Q: What does r2SCAN give for cubic Li₃Hg (Pm3̄m)?
A: The crystallographic density Dx is 5.24 g/cc, the ΔE vs. competing phases is 20 meV atom⁻¹, the cohesive energy Ec is 1.56 eV per atom and the DOS at EF is 0.36 per eV per atom.

Q: What does r2SCAN give for rhombohedral ordered In₀.₅Ga₀.₅Te (R3m)?
A: The crystallographic density Dx is 5.27 g/cc, the ΔE vs. competing phases is 25 meV atom⁻¹ and the cohesive energy Ec is 2.88 eV per atom.

Q: What does r2SCAN give for cubic Hg₂Tl₃ (I4̄3d)?
A: The crystallographic density Dx is 10.75 g/cc, the ΔE vs. competing phases is 83 meV atom⁻¹, the cohesive energy Ec is 1.37 eV per atom and the DOS at EF is 0.39 per eV per atom.

Q: What does r2SCAN give for cubic Sc₇S₈ (Fm3̄m)?
A: The crystallographic density Dx is 3.38 g/cc, the ΔE vs. competing phases is 0 meV atom⁻¹, the cohesive energy Ec is 5.64 eV per atom and the DOS at EF is 0.39 per eV per atom.